DFT results

Task: estimate the ωB97M-V/SMD//B3LYP-D4 result for the second TS in the aqueous Hf-O bond-breaking reaction between HCl and the HfF3-OHf(OH)3 cluster model of HfO2 (3 further explicit waters, etchant at 1 mol/L, its parts already together, a path on which the metal first binds the new group; at this point: Hf-O breaks).
Answer: WBI of the Hf–O bond to the leaving group 0.06, charge of the central Hf in Knizia's intrinsic atomic orbital scheme 1.82 e and IAO partial charge of the leaving oxygen atom -0.84 e